DFT results

| compound | symmetry | system | method | result | expt. |
|---|---|---|---|---|---|
| FeNiB2 | P21/m | (010) surface, 4.5 Å film | r²SCAN | total magnetic moment per atom 0.4 μB per atom | - |
| monoclinic Ca5ZnO6 | C2/m, monoclinic | Hg dopant on a Zn site, on 1 of 4 sublattice sites | PBEsol | ΔE_sub 1.7 eV | - |
| orthorhombic Ni2Si | Pmmn, orthorhombic | (010) slab, t_film = 9.4 Å | r2SCAN+rVV10 | WF 5.1 eV | Ni2Si (Pnma): work function = 4.79 eV (polycrystal) |
| tetragonal BaTi2Nb2O6 | P4/mmm, tetragonal | neutral Ti vacancy, 33-site supercell | HSE06 | calculated E_LUMO − E_HOMO 0.000 eV | - |
| MgYAuCu | F-43m | (110) surface, 7.1 Å film | HSE06 | WF 3.2 eV | - |
| trigonal ScAl5N6 | P3m1, trigonal | Ge dopant on an Al site (site 1 of 5), on 1 of 20 sublattice sites | r²SCAN | total spin magnetic moment of the cell 1 Bohr magnetons; largest local magnetic moment (spin contribution) 0.096 Bohr magnetons | - |
| monoclinic Hf2Te3Se | Pm, monoclinic | - | GAM | DOS near EF (about ±0.4 eV) 0.224 states/eV per atom | - |
| orthorhombic In7Sn5 | Pmm2, orthorhombic | Zn dopant on a Sn site (next to 6 In and 6 Sn), on 1 of 15 sublattice sites | HSE06 | DOS near EF (about ±0.4 eV) 0.410 states/eV per atom | - |